Computed values

compound, space group, functional, result
La₂CoAu, Amm2, r2SCAN, orbital-resolved DOS at EF for La 5d (eV⁻¹ per La atom) 0.72; orbital-resolved DOS at EF for La 4f (eV⁻¹ per La atom) 0.065; orbital-resolved DOS at EF for Co 3d (eV⁻¹ per Co atom) 0.36; orbital-resolved DOS at EF for Au 5d (eV⁻¹ per Au atom) 0.037
Y3Mg4Au4, Immm, r2SCAN, orbital-resolved DOS at EF for Y 4d (eV⁻¹ per Y atom) 1.30; orbital-resolved DOS at EF for Au 5d (eV⁻¹ per Au atom) 0.065
Hf6IrSn, R-3, r2SCAN, orbital-resolved DOS at EF for Hf 5d (eV⁻¹ per Hf atom) 0.62; orbital-resolved DOS at EF for Ir 5d (eV⁻¹ per Ir atom) 0.25; orbital-resolved DOS at EF for Sn 5s (eV⁻¹ per Sn atom) 0.021; orbital-resolved DOS at EF for Sn 5p (eV⁻¹ per Sn atom) 0.11
Ca₁₃Mg₂, P1̄, r2SCAN, orbital-resolved DOS at EF for Ca 3d (eV⁻¹ per Ca atom) 0.88
Sc₂Zr₄Ga₃C₃, C2/c, r2SCAN, orbital-resolved DOS at EF for Sc 3d (eV⁻¹ per Sc atom) 0.49; orbital-resolved DOS at EF for Zr 4d (eV⁻¹ per Zr atom) 0.48; orbital-resolved DOS at EF for Ga 4s (eV⁻¹ per Ga atom) 0.022; orbital-resolved DOS at EF for Ga 4p (eV⁻¹ per Ga atom) 0.20; orbital-resolved DOS at EF for C 2p (eV⁻¹ per C atom) 0.074
Sc₃AgAl₃Si₂, P6̄2m, r2SCAN, orbital-resolved DOS at EF for Sc 3d (eV⁻¹ per Sc atom) 0.91; orbital-resolved DOS at EF for Ag 4d (eV⁻¹ per Ag atom) 0.15; orbital-resolved DOS at EF for Al 3p (eV⁻¹ per Al atom) 0.28; orbital-resolved DOS at EF for Si 3p (eV⁻¹ per Si atom) 0.26
Ti₂PtCu₂AuZn₂, P4̄m2, r2SCAN, orbital-resolved DOS at EF for Ti 3d (eV⁻¹ per Ti atom) 1.67; orbital-resolved DOS at EF for Pt 5d (eV⁻¹ per Pt atom) 0.27; orbital-resolved DOS at EF for Cu 3d (eV⁻¹ per Cu atom) 0.22; orbital-resolved DOS at EF for Au 5d (eV⁻¹ per Au atom) 0.086; orbital-resolved DOS at EF for Zn 3d (eV⁻¹ per Zn atom) 0.010
Hf₄CuAu, P4/mmm, r2SCAN, orbital-resolved DOS at EF for Hf 5d (eV⁻¹ per Hf atom) 0.40; orbital-resolved DOS at EF for Cu 3d (eV⁻¹ per Cu atom) 0.058; orbital-resolved DOS at EF for Au 5d (eV⁻¹ per Au atom) 0.051
CaZn₁₁Al, C2/m, r2SCAN, orbital-resolved DOS at EF for Ca 3d (eV⁻¹ per Ca atom) 0.43; orbital-resolved DOS at EF for Zn 3d (eV⁻¹ per Zn atom) 0.006; orbital-resolved DOS at EF for Al 3p (eV⁻¹ per Al atom) 0.24
La₆Ni₃Cu, P2₁/m, r2SCAN, orbital-resolved DOS at EF for La 5d (eV⁻¹ per La atom) 1.02; orbital-resolved DOS at EF for La 4f (eV⁻¹ per La atom) 0.096; orbital-resolved DOS at EF for Ni 3d (eV⁻¹ per Ni atom) 0.29; orbital-resolved DOS at EF for Cu 3d (eV⁻¹ per Cu atom) 0.084
Ba₂UCu₂As₄, C2/m, r²SCAN+rVV10, orbital-resolved DOS at EF for Ba 5d (eV⁻¹ per Ba atom) 0.28; orbital-resolved DOS at EF for U 6d (eV⁻¹ per U atom) 0.15; orbital-resolved DOS at EF for U 5f (eV⁻¹ per U atom) 0.82; orbital-resolved DOS at EF for Cu 3d (eV⁻¹ per Cu atom) 0.43; orbital-resolved DOS at EF for As 4s (eV⁻¹ per As atom) 0.014; orbital-resolved DOS at EF for As 4p (eV⁻¹ per As atom) 0.63
Cr₂Pd₉Bi, P4/mmm, r2SCAN, orbital-resolved DOS at EF for Cr 3d (eV⁻¹ per Cr atom) 1.47; orbital-resolved DOS at EF for Pd 4d (eV⁻¹ per Pd atom) 0.85; orbital-resolved DOS at EF for Bi 6s (eV⁻¹ per Bi atom) 0.051; orbital-resolved DOS at EF for Bi 6p (eV⁻¹ per Bi atom) 0.46
MgCo4Ge6, I-42m, r2SCAN, orbital-resolved DOS at EF for Co 3d (eV⁻¹ per Co atom) 0.43; orbital-resolved DOS at EF for Ge 4s (eV⁻¹ per Ge atom) 0.021; orbital-resolved DOS at EF for Ge 4p (eV⁻¹ per Ge atom) 0.14
Cs₄Na₃CeF₁₂, Im3̄m, r2SCAN, orbital-resolved DOS at EF for Ce 5d (eV⁻¹ per Ce atom) 0.002; orbital-resolved DOS at EF for Ce 4f (eV⁻¹ per Ce atom) 0.005; orbital-resolved DOS at EF for F 2p (eV⁻¹ per F atom) 0.98
Ti3NbN, Pm-3m, r2SCAN, orbital-resolved DOS at EF for Ti 3d (eV⁻¹ per Ti atom) 0.56; orbital-resolved DOS at EF for Nb 4d (eV⁻¹ per Nb atom) 0.60; orbital-resolved DOS at EF for N 2p (eV⁻¹ per N atom) 0.018
Mg₂Pd₂Sn, Immm, r2SCAN, orbital-resolved DOS at EF for Pd 4d (eV⁻¹ per Pd atom) 0.21; orbital-resolved DOS at EF for Sn 5s (eV⁻¹ per Sn atom) 0.059; orbital-resolved DOS at EF for Sn 5p (eV⁻¹ per Sn atom) 0.70
Ag₂Au₄Sb, I4/mmm, r2SCAN, orbital-resolved DOS at EF for Ag 4d (eV⁻¹ per Ag atom) 0.043; orbital-resolved DOS at EF for Au 5d (eV⁻¹ per Au atom) 0.096; orbital-resolved DOS at EF for Sb 5s (eV⁻¹ per Sb atom) 0.023; orbital-resolved DOS at EF for Sb 5p (eV⁻¹ per Sb atom) 0.60
Ta₂VC₂, R3̄m, r2SCAN, orbital-resolved DOS at EF for Ta 5d (eV⁻¹ per Ta atom) 0.36; orbital-resolved DOS at EF for V 3d (eV⁻¹ per V atom) 0.61; orbital-resolved DOS at EF for C 2p (eV⁻¹ per C atom) 0.11
Sr₂RhZn₃Ga₄, P4̄m2, r2SCAN, orbital-resolved DOS at EF for Sr 4d (eV⁻¹ per Sr atom) 0.48; orbital-resolved DOS at EF for Rh 4d (eV⁻¹ per Rh atom) 0.78; orbital-resolved DOS at EF for Zn 3d (eV⁻¹ per Zn atom) 0.014; orbital-resolved DOS at EF for Ga 4s (eV⁻¹ per Ga atom) 0.062; orbital-resolved DOS at EF for Ga 4p (eV⁻¹ per Ga atom) 0.46
FeRuRhGe, F4̄3m, r2SCAN, orbital-resolved DOS at EF for Fe 3d (eV⁻¹ per Fe atom) 0.91; orbital-resolved DOS at EF for Ru 4d (eV⁻¹ per Ru atom) 0.27; orbital-resolved DOS at EF for Rh 4d (eV⁻¹ per Rh atom) 0.50; orbital-resolved DOS at EF for Ge 4s (eV⁻¹ per Ge atom) 0.012; orbital-resolved DOS at EF for Ge 4p (eV⁻¹ per Ge atom) 0.16
Ba₂Ag₃Zn, Fmmm, r2SCAN, orbital-resolved DOS at EF for Ba 5d (eV⁻¹ per Ba atom) 1.03; orbital-resolved DOS at EF for Ag 4d (eV⁻¹ per Ag atom) 0.033; orbital-resolved DOS at EF for Zn 3d (eV⁻¹ per Zn atom) 0.005
Y₂AgAl₃, Cm, r2SCAN, orbital-resolved DOS at EF for Y 4d (eV⁻¹ per Y atom) 0.83; orbital-resolved DOS at EF for Ag 4d (eV⁻¹ per Ag atom) 0.061; orbital-resolved DOS at EF for Al 3p (eV⁻¹ per Al atom) 0.27
SrCaGa₂N₂, P4mm, r2SCAN, orbital-resolved DOS at EF for Sr 4d (eV⁻¹ per Sr atom) 0.067; orbital-resolved DOS at EF for Ca 3d (eV⁻¹ per Ca atom) 0.062; orbital-resolved DOS at EF for Ga 4s (eV⁻¹ per Ga atom) 0.048; orbital-resolved DOS at EF for Ga 4p (eV⁻¹ per Ga atom) 0.17; orbital-resolved DOS at EF for N 2p (eV⁻¹ per N atom) 0.18
V₆Rh₅Pt, Immm, r2SCAN, orbital-resolved DOS at EF for V 3d (eV⁻¹ per V atom) 1.04; orbital-resolved DOS at EF for Rh 4d (eV⁻¹ per Rh atom) 0.34; orbital-resolved DOS at EF for Pt 5d (eV⁻¹ per Pt atom) 0.23